Calculated properties

We ran r²SCAN on diffusion of interstitial Ar in orthorhombic zirconium disilicide (Cmcm, No. 63) (Ar on the Si site with that atom kicked out in the ground state, at the highest saddle point for 3D diffusion, where Ar has 3 Zr and 7 Si neighbors and host Si is off-lattice) and found that its Bader charge of Ar is -0.30 e and its Bader volume of Ar is 14.7 Å³.

We ran r²SCAN on one additional Ar atom incorporated in an amorphous TiSi matrix (in one cell, at the highest saddle of the easiest endless path, with nearby atoms Ti 2.34, Ti 2.40, Ti 2.45, Si 2.68 Å away) (remark: a learned potential made the glass) and found that its Bader charge of Ar is -0.29 e, its rough partial volume of Ar is 32.0 Å³ and its largest displacement of a host atom (one of Si) is 1.68 Å.

When one Ar atom in amorphous HfAl2O5 (at one cell's lowest site, centred 2.11 Å from the nearest atom of the undisturbed glass, closest contact Ar to O 2.59 Å, at rest) is calculated with r2SCAN+rVV10 (remark: a learned potential made the glass; bonds of the glass change), the Bader charge of Ar is -0.04 e, the largest displacement of an atom of the glass is 0.65 Å and the strain energy of the glass is 0.57 eV.

We ran r2SCAN+rVV10 on one Ar atom in silicon-rich hydrogenated amorphous silicon nitride (SiN:H) with 13% H (modelled as Si52N56H16) (at one cell's lowest site, centred 2.57 Å from the nearest atom of the undisturbed glass, closest contact Ar to H 2.66 Å, at rest) (remark: the glass is a bond-switching model) and found that its Bader charge of Ar is -0.02 e, its largest displacement of an atom of the glass is 0.10 Å and its strain energy of the glass is 0.01 eV.